First-principles data

r²SCAN+rVV10 run on C10H7Cl2NO (P-1) finished: gap slope with pressure = -159 meV/GPa, calculated gap slope with log volume = 1.98 eV, calculated least direct gap slope with log volume = 1.69 eV, hydrostatic bulk modulus = 12.4 GPa
r²SCAN run on KSn4(PO4)3 (R3c) finished: gap slope with pressure = -45.7 meV/GPa, calculated gap slope with log volume = 0.70 eV, calculated least direct gap slope with log volume = 0.70 eV, hydrostatic bulk modulus = 15.4 GPa
r²SCAN+U+rVV10 run on MnBr2 (P-3m1) finished: gap slope with pressure = -78.0 meV/GPa, calculated gap slope with log volume = 1.53 eV, calculated least direct gap slope with log volume = 1.30 eV, log moment slope with log volume = 0.02, hydrostatic bulk modulus = 19.7 GPa; vs lab value: bulk modulus 18.7 GPa
r²SCAN+rVV10 run on C9H12Cl2N4 (P-1) finished: gap slope with pressure = -96.4 meV/GPa, calculated gap slope with log volume = 1.28 eV, calculated least direct gap slope with log volume = 1.29 eV, hydrostatic bulk modulus = 13.3 GPa
r²SCAN+U+rVV10 run on FeCr2O8(NO2) (C2/m) finished: gap slope with pressure = 74.3 meV/GPa, calculated gap slope with log volume = -1.84 eV, log moment slope with log volume = 0.01, hydrostatic bulk modulus = 24.8 GPa
r²SCAN+rVV10 run on C8H6BrNS2 (P21) finished: gap slope with pressure = -175 meV/GPa, calculated gap slope with log volume = 2.13 eV, calculated least direct gap slope with log volume = 1.42 eV, hydrostatic bulk modulus = 12.2 GPa
r²SCAN run on BaRh(BO3)2 (R-3) finished: gap slope with pressure = -12.1 meV/GPa, calculated gap slope with log volume = 1.28 eV, calculated least direct gap slope with log volume = 0.82 eV, log moment slope with log volume = 0.31, hydrostatic bulk modulus = 106 GPa
r²SCAN+U run on InMoO4 (P-3m1) finished: gap slope with pressure = -268 meV/GPa, calculated gap slope with log volume = 9.14 eV, calculated least direct gap slope with log volume = 8.70 eV, hydrostatic bulk modulus = 34.1 GPa
r²SCAN+rVV10 run on (CH6N3)(BF4) (R3m) finished: gap slope with pressure = -49.7 meV/GPa, calculated gap slope with log volume = 0.83 eV, calculated least direct gap slope with log volume = 0.54 eV, hydrostatic bulk modulus = 16.7 GPa
r²SCAN+rVV10 run on KLiCu2Cl4 (I222) finished: gap slope with pressure = -127 meV/GPa, calculated gap slope with log volume = 2.19 eV, calculated least direct gap slope with log volume = 0.60 eV, hydrostatic bulk modulus = 17.3 GPa
r²SCAN+U run on FeOF (Pmn21) finished: gap slope with pressure = 0.4 meV/GPa, calculated gap slope with log volume = -0.06 eV, calculated least direct gap slope with log volume = -0.24 eV, log moment slope with log volume = 0.12, hydrostatic bulk modulus = 150 GPa
r²SCAN+rVV10 run on Au2InSbSe4 (P1) finished: gap slope with pressure = -252 meV/GPa, calculated gap slope with log volume = 5.39 eV, calculated least direct gap slope with log volume = 4.61 eV, hydrostatic bulk modulus = 21.4 GPa